DFT results

Calculations on a neutral Al antisite on the As site (site 2 of 4) in AlIn5As4Sb2 (P1, #1) (vs. pure elements, 24 atoms/cell) with DFT-PBEsol yield a defect formation energy of 2.1 eV.
With DFT-PBEsol, we obtain for a neutral Si vacancy (site 5 of 9) in ordered Sn0.25Si0.75 (P3m1, #156) (48-atom cell, Si-rich growth conditions) a defect formation energy of 1.1 eV.
Calculations on a neutral Mg vacancy in La7Mg (Fm-3m, #225) (32-atom cell, Mg-rich growth conditions) with WC (remark: doubtful: it includes the strain energy of another functional's geometry) yield a defect formation energy of 2.1 eV.
Calculations on a neutral Al vacancy (site 5 of 8) in ordered AlP0.125As0.625Sb0.25 (Cm, #8) (vs. pure elements, 32 atoms/cell) with hybrid DFT (HSE06) (remark: doubtful: it includes the strain energy of another functional's geometry) yield a defect formation energy of 3.4 eV.
With r2SCAN+rVV10, we obtain for the neutral Li interstitial in GaIn2N3 (Cc, #9) (vs. pure elements, 36 atoms/cell) a defect formation energy of 0.8 eV.
Calculations on the neutral Li interstitial in YSr2AsO6 (R-3, #148) (vs. pure elements, 30 atoms/cell) with r2SCAN+D3(BJ) yield a defect formation energy of 2.3 eV.
With DFT-PBEsol, we obtain for a neutral Ni interstitial in Bi8Ni3Y4 (P-4m2, #115) (vs. pure elements, 30 atoms/cell) a defect formation energy of -0.2 eV.
With MACE-MPA-0 (machine-learned potential), we obtain for a neutral Ta vacancy in Ta2ZnN4 (Fd-3m, #227) (vs. pure elements, 28 atoms/cell) a defect formation energy of 9.7 eV.
Calculations on a neutral In vacancy (site 2 of 6) in AlIn6PSb6 (P1, #1) (vs. pure elements, 28 atoms/cell) with MACE-MPA-0 (machine-learned potential) yield a defect formation energy of 1.6 eV.
With DFT (LDA), we obtain for a neutral Se vacancy (site 3 of 3) in Nb2PdSe6 (C2/m, #12) (vs. pure elements, 27 atoms/cell) (remark: doubtful: it includes the strain energy of another functional's geometry) a defect formation energy of 1.9 eV.
Calculations on a neutral O vacancy (3-fold site) in KH3O2 (P21/c, #14) (vs. pure elements, 24 atoms/cell) with hybrid DFT (HSE06) yield a defect formation energy of 3.8 eV.
Calculations on a neutral Ir vacancy in AlIrSc2 (Fm-3m, #225) (vs. pure elements, 32 atoms/cell) with r2SCAN+SOC yield a defect formation energy of 3.1 eV.
With DFT-PBEsol, we obtain for a neutral Y vacancy in La2Y2Sn2O (I4/mmm) (35-atom cell, from the pure elements) a defect formation energy of 1.4 eV.
Calculations on a neutral Au vacancy in AuCaAs (P31m, #157) (vs. pure elements, 27 atoms/cell) with PBEsol+D3(BJ) (remark: doubtful: it includes the strain energy of another functional's geometry) yield a defect formation energy of 0.9 eV.
With DFT (r2SCAN), we obtain for the neutral B interstitial in SnAlCu14 (Amm2, #38) (vs. pure elements, 48 atoms/cell) a defect formation energy of 1.7 eV.
Calculations on a neutral S-on-Se antisite in CaAl2S2Se2 (Cccm) (56-atom cell, from the pure elements) with r2SCAN+rVV10 yield a defect formation energy of -0.5 eV.